We ran PBE on AlInSb<sub>2</sub> (P-4m2) and found that its B<sub>0</sub> is 43 GPa.

We ran SCAN on Sr2ZrPbO6 (P4/mbm) (remark: doubtful) and found that its orientationally averaged effective hole mass (harmonic average) is 4.512 m0.

When O at the N position (site 1 of 8) in Ta<sub>3</sub>Nb<sub>5</sub>N<sub>8</sub> (P3m1) (with 12.5% oxygen) is calculated with SCAN, the N(E) within ~0.4 eV of E<sub>F</sub> is 0.183 states/eV per atom.

We ran PET-OMAD-S (machine-learned potential) on Hg substituting for Au (next to 1 Au, 4 Cu and 5 In) in Au3CuIn2 (P4mm) (1 in 12) and found that its substitution energy is 0.4 eV.

When B32 LiZn(111) (t<sub>film</sub> = 3.6 Å) is calculated with PBE, the average nearest-neighbor distance ⟨d<sub>NN</sub>⟩ is 2.571 Å, the film thickness (nucleus to nucleus) is 2.624 Å and the minimum interatomic distance is 2.518 Å.

When Rb<sub>4</sub>TiSe<sub>4</sub> (P-43m) is calculated with PBE, the calculated largest spacing between adjacent energy levels near the Fermi level is 2.229 eV and the calculated occupied-unoccupied gap is 2.229 eV.

We ran HSE06@PBE on a 2D sheet of 2H-WTe<sub>2</sub> (1 ML) and found that its ionisation energy is 4.7 eV.

When Ru<sub>2</sub>NiSi<sub>6</sub>(100) (Immm) (t<sub>film</sub> = 7.7 Å) is calculated with r2SCAN, the surface energy is 1.4 J m-2.